Within DFT (r2SCAN), pyrochlore Y$_2$Mn$_2$O$_7$ is found to have an effective mass of electrons of 0.93 mₑ.

Within DFT-PBE, a sheet of AgBP2S6 (+0.75% biaxial strain in its plane) is found to have an effective mass of electrons of 0.67 mₑ.

ordered Sc$_{0.75}$In$_{0.25}$N in Cmmm (-1.2% (001) biaxial strain) was studied in DFT-PBEsol, where its effective mass of electrons equals 0.28 mₑ.

Li2TaNbO6 in P4/m was studied in DFT-PBE, where its effective mass of electrons equals 0.46 mₑ.

ordered Mg$_{0.5}$Cd$_{0.25}$Zn$_{0.25}$S in Pm was studied in DFT-PBEsol, where its effective mass of electrons equals 0.19 mₑ.

magnesium silicon nitride in R3m was studied in DFT-PBE, where its effective mass of electrons equals 0.26 mₑ.

KLaSn$_2$O$_6$ in P4/mmm was studied in DFT (LDA), where its effective mass of electrons equals 0.23 mₑ.

ZrPtS$_4$ in P2/m (+1.5% (100) biaxial strain, out-of-plane dimension fixed) was studied in r²SCAN+D3(BJ), where its effective mass of electrons equals 0.47 mₑ.

Within DFT (LDA), rubidium fluorosulfite in P2$_1$/m (remark: doubtful: the result may have an error that comes from the set-up or the analysis) is found to have an effective mass of electrons of 1.66 mₑ.

ordered Hf$_{0.5}$Zr$_{0.25}$Ti$_{0.25}$O$_2$ in P-42m (-1.5% (001) biaxial strain, out-of-plane dimension fixed) was studied in DFT (LDA), where its effective mass of electrons equals 1.91 mₑ.

Ga$_2$AlPAs$_2$ in P3m1 (-1.5% (11-20) biaxial strain) was studied in DFT (r2SCAN), where its effective mass of electrons equals 0.36 mₑ.

Within DFT-PBEsol, an isolated sheet of WSSe (remark: doubtful) is found to have an effective mass of electrons of 0.62 mₑ.